Calculations on monoclinic P1 S1 in #12 (at the lattice parameters of AsS) with HSE06+D3(BJ) yield a theoretical min. direct gap of 0.524 eV.
Calculations on orthorhombic Ba1 Br1 Se1 in #71 with PET-OMAD-S (machine-learned potential) yield a K0 of 23 GPa.
Calculations on trigonal Mo1 Se7 Te1 W3 in #156 with HSE12s yield a theoretical VBM–CBM gap of 1.06 eV.
Calculations on TiPd2Cu4 in C2/m with PET-MAD-S 1.6 (machine-learned potential) yield a modulus of rigidity (Hill average) of 61.49 GPa, an isotropic Young's modulus in the Voigt–Reuss–Hill (VRH) scheme of 161.4 GPa, a Poisson's ratio (Voigt–Reuss–Hill average) of 0.313, an aggregate compressional wave velocity VP of 4.926 km s⁻¹, a polycrystalline shear wave velocity of 2.571 km s⁻¹ and a Debye temperature from elastic wave velocities of 363.0 K.